Computed values

| crystal | case | method | remark | result |
|---|---|---|---|---|
| amorphous InGaZnO4 (a-InGaZnO4) | O atom (bonded to 1 In, 1 Ga and 2 Zn; 2.90 Å from the defect) (the lower in coupling of 2 such) at interstitial H (charge -1; as H on metal; nearest metals Zn at 1.7 Å, Zn at 1.7 Å, Zn at 2.6 Å, Zn at 2.8 Å and Zn at 3.3 Å) | LAK on r2SCAN geometries | such values missed their lab check; a learned potential made the glass; usually not the lowest form at this charge; includes a lasting rearrangement of the glass | quadrupole coupling C_Q of ¹⁷O -2.29 MHz |
| amorphous In-Ga-Zn oxide (In:Ga:Zn = 1:3:6) | O atom (bonded to 1 Ga and 2 Zn; to 1 Ga and 3 Zn without the defect; 2.86 Å from the defect) at an O vacancy holding one H (charge -1; as H on metal; the missing O was bonded to 2 Ga and 2 Zn; nearest metals Ga at 1.3 Å, Zn at 1.8 Å, Zn at 2.0 Å, Zn at 3.1 Å and Ga at 3.6 Å) | r2SCAN meta-GGA | such values missed their lab check; a learned potential made the glass; metals trap two of the electrons, and in HSE06 such forms are almost never as stable as charge +1; includes a lasting rearrangement of the glass | quadrupole coupling C_Q of ¹⁷O 4.39 MHz; field-gradient asymmetry η 0.56 |
| amorphous multicomponent oxide with In, Ga and Zn cations in a mole ratio of 2:1:1 | O atom (bonded to 3 In and 1 Ga; 2.64 Å from the defect) at an O vacancy holding one H (charge -1; as H on metal; the missing O was bonded to 1 In and 2 Ga; nearest metals Ga at 1.8 Å, In at 2.1 Å, Ga at 2.7 Å, In at 3.2 Å and Zn at 3.3 Å) | r2SCAN meta-GGA | such values missed their lab check; a learned potential made the glass; it may ionize in a larger cell; metals trap two of the electrons, and in HSE06 such forms are almost never as stable as charge +1; includes a lasting rearrangement of the glass | quadrupole coupling C_Q of ¹⁷O -2.16 MHz; field-gradient asymmetry η 0.87 |
| amorphous multicomponent oxide with In, Ga and Zn cations in a mole ratio of 1:2:1 | O atom (bonded to 1 In, 2 Ga and 1 Zn; 2.41 Å from the defect) at interstitial H (charge -1; as H on metal; nearest metals Ga at 1.7 Å, In at 2.1 Å, In at 2.4 Å, Zn at 2.8 Å and In at 3.0 Å) | LAK on r2SCAN geometries | such values missed their lab check; a learned potential made the glass; usually not the lowest form at this charge; includes a lasting rearrangement of the glass | quadrupole coupling C_Q of ¹⁷O -2.77 MHz |
| amorphous In-Ga oxide (In:Ga = 3:1) | O atom (bonded to 4 In; 3.58 Å from the defect) at interstitial H (charge -1; as a hydroxyl; nearest metals In at 2.5 Å, In at 2.5 Å, In at 2.8 Å, In at 3.0 Å and In at 3.1 Å) | r2SCAN meta-GGA | such values missed their lab check; a learned potential made the glass; it may ionize in a larger cell; metals trap two of the electrons, and in HSE06 such forms are almost never as stable as charge +1; includes a lasting rearrangement of the glass | quadrupole coupling C_Q of ¹⁷O 3.05 MHz; field-gradient asymmetry η 0.55 |
| amorphous multicomponent oxide with In, Ga and Zn cations in a mole ratio of 3:1:2 | O atom (bonded to 1 In and 2 Ga; 2.81 Å from the defect) at interstitial H (charge +1; as a hydroxyl; nearest metals Ga at 2.4 Å, In at 2.6 Å, In at 2.6 Å, Zn at 2.7 Å and In at 2.8 Å) | HSE06 on r2SCAN geometries | such values missed their lab check; a learned potential made the glass | quadrupole coupling C_Q of ¹⁷O 5.15 MHz |
| amorphous multicomponent oxide with In, Ga and Zn cations in a mole ratio of 4:2:3 | O atom (bonded to 3 In and 1 Zn; 3.85 Å from the defect) at interstitial H (charge +1; as a hydroxyl; nearest metals Zn at 2.3 Å, In at 2.6 Å, In at 2.6 Å, Zn at 2.6 Å and In at 3.0 Å) | LAK on r2SCAN geometries | such values missed their lab check; a learned potential made the glass; the structure isn't a minimum in HSE06; includes a lasting rearrangement of the glass | quadrupole coupling C_Q of ¹⁷O -2.05 MHz |
| amorphous In2O3 (a-In2O3) | O atom (bonded to 4 In; 2.48 Å from the defect) at an O vacancy (charge +2; the missing O was bonded to 4 In; nearest metals In at 2.0 Å, In at 2.4 Å, In at 2.5 Å, In at 2.7 Å and In at 3.2 Å) | HSE06 on r2SCAN geometries | such values missed their lab check; a learned potential made the glass; includes a lasting rearrangement of the glass; the sign means little, as η is near 1 | quadrupole coupling C_Q of ¹⁷O -1.08 MHz |
| amorphous In-Zn oxide (In:Zn = 1:3) | O atom (bonded to 1 In and 3 Zn at 1.96 to 2.12 Å), defect-free, quenched sample 1 | HSE06 on r2SCAN geometries | such values missed their lab check; a learned potential made the glass | quadrupole coupling C_Q of ¹⁷O 1.33 MHz |
| amorphous In-Ga-Zn oxide (In:Ga:Zn = 2:3:1) | O atom (bonded to 1 In and 2 Ga; 3.52 Å from the defect) at an O vacancy holding two H (charge +2; as one H on metal and a hydroxyl; the missing O was bonded to 1 In and 2 Ga; nearest metals Ga at 2.0 Å, In at 2.0 Å, Ga at 2.5 Å, Zn at 3.5 Å and Ga at 3.5 Å) | HSE06 on r2SCAN geometries | such values missed their lab check; a learned potential made the glass | quadrupole coupling C_Q of ¹⁷O 3.73 MHz |
| indium zinc oxide (amorphous, 1 In per 5 Zn) | O atom (bonded to 1 In and 3 Zn; 3.53 Å from the defect) at interstitial H (charge -1; as H on metal; nearest metals Zn at 1.7 Å, Zn at 1.9 Å, Zn at 2.3 Å, Zn at 2.6 Å and Zn at 3.1 Å) | HSE06 on r2SCAN geometries | such values missed their lab check; a learned potential made the glass; usually not the lowest form at this charge | quadrupole coupling C_Q of ¹⁷O -2.12 MHz |
| amorphous In-Ga-Zn oxide (In:Ga:Zn = 1:3:2) | O atom (bonded to 3 In and 1 Zn; 3.12 Å from the defect) at an O vacancy (charge +2; the missing O was bonded to 1 In and 2 Ga; nearest metals Ga at 2.2 Å, In at 2.6 Å, Ga at 3.0 Å, Zn at 3.4 Å and In at 3.5 Å) | HSE06 on r2SCAN geometries | such values missed their lab check; a learned potential made the glass; includes a lasting rearrangement of the glass; the sign means little, as η is near 1 | quadrupole coupling C_Q of ¹⁷O -2.93 MHz |
| amorphous In-Ga-Zn oxide (In:Ga:Zn = 5:1:3) | O atom (bonded to 2 In and 3 Zn at 1.96 to 2.37 Å), defect-free, quenched sample 2 | LAK on r2SCAN geometries | such values missed their lab check; a learned potential made the glass | quadrupole coupling C_Q of ¹⁷O 1.28 MHz |
| amorphous multicomponent oxide with In, Ga and Zn cations in a mole ratio of 10:1:1 | O atom (bonded to 3 In and 1 Zn; 2.46 Å from the defect) at an O vacancy (charge 0; the missing O was bonded to 3 In; nearest metals In at 1.4 Å, In at 2.1 Å, In at 2.2 Å, In at 3.2 Å and In at 3.6 Å) | r2SCAN meta-GGA | such values missed their lab check; a learned potential made the glass | quadrupole coupling C_Q of ¹⁷O 1.70 MHz; field-gradient asymmetry η 0.40 |